{"compound": "AlIn2PAs2 (010)", "space_group": "Cm", "system": "d_slab = 8.2 Å", "method": "DFT (LDA)", "surface energy γ [J/m2]": 0.75}
{"compound": "ordered Zr0.8Ti0.2C", "space_group": "C2/m", "system": "neutral C-site vacancy (next to 1 Ti and 5 Zr), 30-atom supercell", "method": "vdW-DF-C09", "remark": "doubtful", "mean density of states in a window of roughly ±0.4 eV centred on EF [states/eV per atom]": 0.205}
{"compound": "monoclinic copper germanium sulfide (010)", "system": "d_slab = 17.0 Å", "method": "DFT (PBE)", "E_vac − E_VBM [eV]": 5.04}
{"compound": "lithium nitrate (LiNO3)", "space_group": "R-3c", "method": "MACE-MPA-0+D3(BJ) (machine-learned potential)", "cell volume per atom [Å3/atom]": 10.0}
{"compound": "TiCo", "space_group": "Pm-3m", "method": "DFT (PBEsol)", "cell volume per atom [Å3/atom]": 12.6}
{"compound": "Mg2CdZn3O6", "space_group": "P31m", "system": "(10-10) surface, 5.0 Å film", "method": "DFT (r2SCAN)", "electron affinity χ [eV]": 3.67}
{"compound": "rutile tungsten dioxide (100)", "space_group": "P42/mnm", "system": "d_slab = 7.5 Å", "method": "DFT (PBE)", "work function [eV]": 6.06, "experiment": "WO2 (P21/c): work function = 4.95 eV"}
{"compound": "rutile-type iridium oxide", "method": "DFT (PBE)", "formation enthalpy [eV atom⁻¹]": -0.83, "experiment": "formation enthalpy = -242 kJ/mol (tetragonal)"}
{"compound": "hexagonal-diamond germanium (10-10)", "system": "H-terminated 10.4 Å slab", "method": "DFT (PBEsol)", "E_vac − E_VBM [eV]": 4.24}
{"compound": "B2 AlNi", "space_group": "Pm-3m", "system": "(110) surface, 10.2 Å film", "method": "DFT (LDA)", "remark": "doubtful: it includes the strain energy of another functional's geometry", "surface energy γ [J/m2]": 2.11}
{"compound": "YScInN3", "space_group": "I4mm", "method": "SevenNet-l3i5 (machine-learned potential)", "remark": "without LO-TO splitting", "highest optical phonon frequency at Γ [cm⁻¹]": 562}
{"compound": "CdCl2-type cobalt chloride", "system": "2D slab, 1 ML", "method": "LAK", "magnetic moment per atom [μB/atom]": 1.00}
{"compound": "zirconium disulfide (ZrS2)", "system": "2D slab", "method": "PW91", "electron affinity χ [eV]": 5.36}
{"compound": "HfCu2P2 (0001)", "space_group": "P-3m1", "system": "d_slab = 6.1 Å", "method": "DFT (LDA)", "mean density of states in a window of roughly ±0.2 eV centred on EF [states/eV per atom]": 0.198}
{"compound": "SnHgTi2", "space_group": "Pmmm", "method": "DFT (PBEsol)", "cell parameter a [angstrom]": 2.990, "b-axis lattice constant [angstrom]": 4.128, "lattice constant c [angstrom]": 5.899, "calculated density [g/cm^3]": 9.467, "mean nearest-neighbour distance [angstrom]": 2.934, "shortest interatomic distance d_min [angstrom]": 2.925}
{"compound": "HfSSe", "space_group": "P-3m1", "method": "PBE+D3(BJ)", "calculated maximum gap around the Fermi energy [eV]": 0.542, "calculated electronic gap between occupied and empty levels [eV]": 0.542}
{"compound": "TiPtSe2Te2", "space_group": "Cm", "method": "rev-vdW-DF2", "formation enthalpy [eV atom⁻¹]": -0.66}
{"compound": "rock-salt hafnium carbide", "system": "Hf-site Sc, sublattice concentration 1/16", "method": "MACE-MPA-0 (machine-learned potential)", "substitutional energy [eV]": 1.14}
{"compound": "TiHf2NbO8", "space_group": "Pmmm", "method": "revPBE", "remark": "doubtful", "mean density of states in a window of roughly ±0.4 eV centred on EF [states/eV per atom]": 0.274, "spin polarization near the Fermi level [%]": 38.48}
{"compound": "ordered AgAl0.25In0.75", "space_group": "P-6m2", "method": "PET-OMAD-S (machine-learned potential)", "K0 [GPa]": 74}
{"compound": "MnFeNi2", "space_group": "I-4m2", "system": "(100) surface, 5.3 Å film", "method": "DFT (PBE)", "mean nearest-neighbour distance [angstrom]": 2.459, "slab thickness between the outermost nuclei [angstrom]": 3.687, "shortest interatomic distance d_min [angstrom]": 2.413}
{"compound": "AlGa2As3", "space_group": "P3m1", "system": "As-site Ge (next to 3 Al and 1 Ga), sublattice concentration 1/12", "method": "DFT (PBEsol)", "cell parameter a [angstrom]": 4.021, "lattice constant c [angstrom]": 9.888, "mean dopant–neighbour distance over the 4 closest atoms [angstrom]": 2.451, "relative change in mean atomic volume [%]": 0.328}
{"compound": "TaVC2 (110)", "space_group": "P4/mmm", "system": "d_slab = 4.3 Å", "method": "r2SCAN+SOC", "surface energy γ [J/m2]": 1.69}
{"compound": "HfTiO4", "space_group": "P21/m", "system": "(010) surface, 5.5 Å film", "method": "SCAN", "remark": "doubtful: the cell's symmetry or starting geometry may have kept it from a lower structure", "E_vac − E_VBM [eV]": 7.69}